Calculated properties

DFT (r2SCAN) gives Sr2Pt4GaGe3 (space group No. 115) a color coordinate L* of 82, an a* of -1, a CIE b* of 12 and a chroma (C*ab) of 12.
DFT (r2SCAN) gives Ca2YMgSe4 (space group No. 10) an interband ε2 at 3 eV of 0.36 and an interband ε2 at 5 eV of 7.1.
DFT (r2SCAN) gives Hf5Ru4Pd (space group No. 123) a DOS at the Fermi level (SOC included) of 0.46 per eV per atom.
r2SCAN+rVV10 predicts that TmTe2 (space group P4/nmm) has a number of electrons in occupied 5d states per Tm atom of 2.0, a number of electrons in occupied 5s states per Te atom of 1.8, a normalized first moment of the occupied Te 5s projected density of states about EF of -11.85 eV, a number of electrons in occupied 5p states per Te atom of 4.4 and a normalized first moment of the occupied Te 5p projected density of states about EF of -3.53 eV.